ScCu2N2Cl (P-6m2) | LDA (remark: doubtful: the average over energy may be far from the value at the Fermi level itself, and can even change the other way) | electronic density of states near the Fermi level (within about 0.4 eV): 0.773 states/eV per atom
RhLiB₂ (No. 187), carbon on the boron site, sublattice concentration 1/12 | PBEsol (remark: doubtful: the average over energy may be far from the value at the Fermi level itself, and can even change the other way) | electronic density of states near the Fermi level (within about 0.4 eV): 0.365 states/eV per atom
β-tin silicon (No. 141) | LDA | electronic density of states near the Fermi level (within about 0.4 eV): 0.353 states/eV per atom
WTi (No. 221) | PBE | electronic density of states near the Fermi level (within about 0.4 eV): 1.430 states/eV per atom
YScCu2 (P4/mmm) | LDA | electronic density of states near the Fermi level (within about 0.4 eV): 0.757 states/eV per atom | enthalpy of mixing ΔH_mix from the Pm-3m end members YCu and ScCu: 33.57 meV per atom
Nb₂AsP (No. 8), neutral arsenic-on-phosphorus antisite (site 1 of 3), periodic cell with 36 atoms | PBE | electronic density of states near the Fermi level (within about 0.4 eV): 0.293 states/eV per atom
Zr₂HfN₃ (No. 11) | PBEsol | electronic density of states near the Fermi level (within about 0.4 eV): 0.313 states/eV per atom
Li2ZnSi3 (Cm), neutral Li vacancy (10-fold site), 24-atom cell | PBE+D3 | electronic density of states near the Fermi level (within about 0.4 eV): 0.161 states/eV per atom
NiPtFe₆ (No. 225), copper on the nickel site, sublattice concentration 1/4 | PBE | electronic density of states near the Fermi level (within about 0.4 eV): 1.100 states/eV per atom | spin polarization P close to the Fermi level: -52.79 % | net μ_spin per cell: 66.53 μB | largest local spin magnetic moment μ_spin: 2.633 μB
famatinite (Cu₃SbS₄), zinc on the copper site (site 2 of 2), Zn doping level: 16.7% | LDA | electronic density of states near the Fermi level (within about 0.4 eV): 0.329 states/eV per atom
SnHg₃S₄ (No. 65) | r2SCAN | electronic density of states near the Fermi level (within about 0.4 eV): 0.228 states/eV per atom | maximum phonon frequency at Γ (simulation cell): 244.0 cm^-1
MoTi₃N₂ (No. 5) | rSCAN | electronic density of states near the Fermi level (within about 0.4 eV): 0.674 states/eV per atom
PbSi₄CGe₄ (No. 44), antimony on the germanium site (site 1 of 4), Sb doping level: 5% | r2SCAN+rVV10 | electronic density of states near the Fermi level (within about 0.4 eV): 0.159 states/eV per atom
Sn₅CdO₆ (No. 25) | LDA | electronic density of states near the Fermi level (within about 0.4 eV): 0.130 states/eV per atom
NiCo₅P₃ (No. 38) | LAK | electronic density of states near the Fermi level (within about 0.4 eV): 0.482 states/eV per atom | spin polarization P close to the Fermi level: -13.75 % | largest local spin magnetic moment μ_spin: 1.372 μB
Zr₂HfCN₂ (No. 156) | BLYP | electronic density of states near the Fermi level (within about 0.4 eV): 0.307 states/eV per atom
pyrite-type gold diantimonide, arsenic on the antimony site, sublattice concentration 1/16 | PBE | electronic density of states near the Fermi level (within about 0.4 eV): 0.436 states/eV per atom
NiAuO₂ (No. 115), chlorine on the oxygen site (next to 4 Ni), Cl doping level: 12.5% | PBEsol | electronic density of states near the Fermi level (within about 0.4 eV): 0.643 states/eV per atom
In₂Sn₂Au (No. 5), lithium on the gold site (site 1 of 2), sublattice concentration 1/6 | r2SCAN | electronic density of states near the Fermi level (within about 0.4 eV): 0.387 states/eV per atom
C15 V₂Ta (No. 227) | WC | electronic density of states near the Fermi level (within about 0.4 eV): 1.370 states/eV per atom
NiAs-type manganese antimonide, (11-20) surface, 6.1 Å thick | PBE | electronic density of states near the Fermi level (within about 0.4 eV): 0.647 states/eV per atom | spin polarization P close to the Fermi level: -2.29 % | largest local spin magnetic moment μ_spin: 3.587 μB
TaSi₄C₅ (No. 156), phosphorus on the silicon site (site 1 of 4), sublattice concentration 1/16 | GFN1-xTB (tight binding) (remark: doubtful: the average over energy may be far from the value at the Fermi level itself, and can even change the other way) | electronic density of states near the Fermi level (within about 0.4 eV): 0.218 states/eV per atom
SnGeSb₂ (No. 160) | PBE (remark: doubtful) | electronic density of states near the Fermi level (within about 0.4 eV): 0.393 states/eV per atom
TiNaO₂ (No. 160), lead on the titanium site, sublattice concentration 1/7 | LDA | electronic density of states near the Fermi level (within about 0.4 eV): 0.432 states/eV per atom